Computed values

crystal	space group	theory	formation energy [eV/atom]
tetragonal TiTaMoAl₅	#123	PET-OMAD-S (machine-learned potential)	-0.25